Calculated properties

We ran r2SCAN with HSE06 band edges on oxygen-site fluorine in BaPdTeO6 [P312] and found that its (+1/0) CTL above the VBM is 1.82 eV, its (+1/0) CTL below the CBM is 1.50 eV, its (0/−1) CTL above the VBM is 2.95 eV and its (0/−1) CTL below the CBM is 0.37 eV.
When the (210) surface of Co2Ge [Pnma] (ending in CoGe over Co) is calculated with r2SCAN meta-GGA, the E_surf is 1.41 J m-2.
We ran r2SCAN meta-GGA on an isolated Si solute atom in strontium gold nitride (Sr2AuN) [Cmcm] (remark: it replaces Sr) and found that its solution enthalpy at the solid solubility limit is 1.28 eV and its relaxation volume ΔV_rel is -25.1 Å³ per solute atom.
We ran r2SCAN meta-GGA on a dilute Mn solute in VGe2 [P6222] (remark: it replaces Ge) and found that its solution enthalpy at the solid solubility limit is 0.41 eV, its relaxation volume ΔV_rel is 1.4 Å³ per solute atom and its μ_solute is 3.6 μB.
We ran HSE06 hybrid DFT on a B-type scandium(III) oxide(100) slab (outermost layer a half-occupied layer of O, subsurface ScO, from the bulk band edges) and found that its E_vac − E_CBM is 2.58 eV.
We ran r2SCAN meta-GGA on the Pt-Cu-Zn compound Pt2CuZn [I4/mmm] and found that its average volume per atom is 13.8 Å3/atom.
We ran HSE06 hybrid DFT on a cubic zirconium oxide sulfide(111) slab (outermost layer 3 S, subsurface 3 Zr, from the bulk band edges) and found that its E_vac − E_CBM is 4.00 eV.
When a chalcopyrite-type BeSiP2(101) slab (outermost layer a half-occupied layer of P, subsurface Be, from the bulk band edges) is calculated with HSE06 hybrid DFT, the E_vac − E_VBM is 5.53 eV.